stibnite Sb2S3, Mn replacing Sb (Mn_Sb) (5-fold site), 1 in 16 / HSE06+D3(BJ) / theoretical gap between filled and empty levels: 0.759 eV / net spin moment of the cell: 4 μB / largest spin moment on one atom: 3.920 μB
SnNbTi2 (Fm-3m), In replacing Sn (In_Sn), 1 in 8 / LDA (VWN) / density of states within about 0.4 eV of the Fermi level: 0.821 states/eV per atom